Calculations on Sr3TaO6 (P21/c, No. 14) with r2SCAN+rVV10 yield a shear modulus μ of 47 GPa and an E-modulus of 123 GPa.
Calculations on Sc4In2O9 (P-3c1) with r2SCAN yield a STH level depth of 1.37 eV and a STH binding energy of 0.41 eV.
With r2SCAN, we obtain for a Zr4Cu3(110) slab (I4/mmm, No. 139) (remark: on (110), O next to Zr, H to Cu and Zr) a r²SCAN barrier height ΔE‡ for dissociating adsorbed H2O of 0.11 eV and an energy of the H2O dissociation transition state with the r2SCAN functional of -0.989 eV.
With r2SCAN, we obtain for a CuHf6N4(110) slab (Cmcm, No. 63) a workfunction of 3.37 eV.
With HSE06, we obtain for Bi2S2ICl (Pmm2, No. 25) a calculated smallest direct band-gap energy E_g,dir of 2.13 eV.
With r2SCANh, we obtain for Cu16Al15SbSe16S16 (P1, No. 1) (spin-unpolarized) a formation energy per atom of -0.85 eV per atom.
Calculations on B2 MnNi (Pm-3m, No. 221) with r2SCAN, from the Fermi surface yield a mean plasma frequency of 6.34 eV.
With HSE06, we obtain for Ag3PTe4 (Pmn21, No. 31) a calculated energy band gap of 0.63 eV.
With PBEsol, we obtain for Hf2Al3C4 (P63/mmc) a calculated energy band gap of 0.00 eV.
Calculations on a SrPb3O4(10-12) slab (P-62c, No. 190) with r2SCAN (remark: perhaps lowered by a distortion) yield a surface energy σ of 0.42 J/m^2.
Calculations on RbCo2Al9 (P6/mmm) with r2SCAN, from the Fermi surface yield a mean plasma frequency of 3.43 eV.
With r2SCAN+rVV10, we obtain for Ca2GeO4 (Pbam) a shear modulus μ of 82 GPa and an E-modulus of 207 GPa.